Calculated properties

compound, space group, method, result
FeHf2, Fd-3m, r2SCAN+SOC, magnetic anisotropy constant 1.01 MJ/m³; magnetic anisotropy energy 0.35 meV per magnetic atom
Co15Mn2La2, R-3m, r2SCAN+SOC, magnetic anisotropy constant 0.80 MJ/m³; magnetic anisotropy energy 0.075 meV per magnetic atom; magnetic anisotropy field 1.4 T; magnetic hardness parameter 0.70; bound on the energy product 415 kJ/m³
AlNiFe2, P4/mmm, r2SCAN+SOC, magnetic anisotropy constant 0.083 MJ/m³; magnetic anisotropy energy 0.012 meV per magnetic atom; magnetic anisotropy field 0.16 T; magnetic hardness parameter 0.25; bound on the energy product 146 kJ/m³
Mn2CrGeN, P-4m2, r2SCAN+SOC, magnetic anisotropy constant -0.23 MJ/m³; magnetic anisotropy energy -0.031 meV per magnetic atom
La12Co6Ge, Im-3, r2SCAN+SOC, magnetic anisotropy constant 0.028 MJ/m³; magnetic anisotropy energy 0.015 meV per magnetic atom
MnNbY2Si2, P-4m2, r2SCAN+SOC, magnetic anisotropy constant 0.23 MJ/m³; magnetic anisotropy energy 0.17 meV per magnetic atom; magnetic anisotropy field 1.8 T; magnetic hardness parameter 1.66; bound on the energy product 21 kJ/m³
Ba2GdSbO6, R-3, r2SCAN+SOC, magnetic anisotropy constant -0.0015 MJ/m³; magnetic anisotropy energy -0.0014 meV per magnetic atom
Fe5VZr4, P4/mmm, r2SCAN+SOC, magnetic anisotropy constant -0.31 MJ/m³; magnetic anisotropy energy -0.051 meV per magnetic atom
Na2InVF8, Cmmm, r2SCAN+SOC, magnetic anisotropy constant 0.053 MJ/m³; magnetic anisotropy energy 0.054 meV per magnetic atom
Mn3PSe8, R-3m, r2SCAN+SOC, magnetic anisotropy constant -0.42 MJ/m³; magnetic anisotropy energy -0.23 meV per magnetic atom
Zr3CoRu2, P4/mmm, r2SCAN+SOC, magnetic anisotropy constant 0.0079 MJ/m³; magnetic anisotropy energy 0.0050 meV per magnetic atom
Al4Ni15Co, P4/mmm, r2SCAN+SOC, magnetic anisotropy constant 0.16 MJ/m³; magnetic anisotropy energy 0.036 meV per magnetic atom; magnetic anisotropy field 0.93 T; magnetic hardness parameter 1.03; bound on the energy product 38 kJ/m³